{"compound": "monoclinic NaOH", "space_group": "P21/m", "system": "-1% uniaxial strain along [100]", "method": "GGA-PBE", "remark": "without LO-TO splitting", "highest Γ-point phonon frequency [1/cm]": 3716}
{"compound": "TiBi2AlO6", "space_group": "R3", "method": "PW91", "D(E) averaged from about 0.2 eV below to about 0.2 eV above EF [states/eV per atom]": 0.356}
{"compound": "LiMg2Mn3O8", "space_group": "R3m", "method": "PBE+U", "magnetic moment [μB/atom]": 0.7}
{"compound": "TaSiC2", "space_group": "P3m1", "method": "PW91", "formation energy per atom [eV per atom]": 0.0}
{"compound": "In3GaSe4", "space_group": "P3m1", "system": "+2% isotropic strain within the (10-10) plane", "method": "r2SCAN+D3(BJ)", "calculated direct band gap [eV]": 0.703}
{"compound": "BaTaO3", "space_group": "Pm-3m", "method": "r2SCAN+rVV10", "mean atomic volume [Å^3/atom]": 14}
{"compound": "AuScO3", "space_group": "C2/c", "method": "SevenNet-l3i5 (machine-learned potential)", "remark": "without LO-TO splitting", "highest Γ-point phonon frequency [1/cm]": 590}
{"compound": "wurtzite cadmium telluride", "space_group": "P63mc", "method": "GGA-PBE", "B0 [GPa]": 36, "experiment": "CdTe (zincblende, F-43m): bulk modulus = 42.4 GPa"}
{"compound": "WVS4", "system": "sheet, on the lattice of WMoS4", "method": "GGA-PBE", "average nearest-neighbor distance ⟨dNN⟩ [Å]": 2.372, "thickness excluding van der Waals radii [Å]": 3.053, "mean V-site bond distance (CN = 6) [Å]": 2.366}
{"compound": "tetragonal dimolybdenum nitride", "system": "+3.6% isotropic strain within the (001) plane", "method": "GGA-PBE", "D(E) averaged from about 0.2 eV below to about 0.2 eV above EF [states/eV per atom]": 0.668}
{"compound": "Cr3NiAs4", "space_group": "P-3m1", "method": "LDA", "magnetic moment [μB/atom]": 1.0}
{"compound": "MnCoB2", "space_group": "Pmn21", "system": "+2.4% strain applied along the [001] axis", "method": "GGA-PBE", "mean atomic volume [Å^3/atom]": 8}